r²SCAN gives IrPt$_{6}$AuSi$_{4}$ [P$\bar{4}$3m, No. 215] a calculated VBM–CBM gap of 0.00 eV. HSE predicts that K$_{3}$C$_{6}$O$_{2}$N$_{8}$H [C2/c, No. 15] has a calculated VBM–CBM gap of 4.15 eV. HSE predicts that Hf2SbN2 [Fddd] has a calculated VBM–CBM gap of 0.00 eV. r²SCAN gives Ni2Pt2H [R-3m] a calculated VBM–CBM gap of 0.00 eV. HSE predicts that NaLiBe$_{3}$O$_{4}$ [C2/m, No. 12] has a calculated VBM–CBM gap of 6.71 eV. HSE gives Ba$_{26}$EuGe$_{12}$O$_{3}$ [I4/m, No. 87] a calculated VBM–CBM gap of 0.38 eV. r2SCANh gives Ag$_{15}$AuB$_{16}$O$_{32}$ [P1, No. 1] a calculated VBM–CBM gap of 2.46 eV. HSE predicts that CsBa$_{2}$PCl$_{2}$ [P6$_{3}$/mmc, No. 194] has a calculated VBM–CBM gap of 2.05 eV. HSE predicts that TiAs2O5 [P21] has a calculated VBM–CBM gap of 4.77 eV. HSE predicts that B$_{2}$AsP [P3m1, No. 156] has a calculated VBM–CBM gap of 1.68 eV. r²SCAN gives Na$_{2}$ZnSiO$_{4}$ [Pc, No. 7] a calculated VBM–CBM gap of 3.89 eV. TASK predicts that Sn2(BF4)F3 [Pnma] has a calculated VBM–CBM gap of 6.26 eV.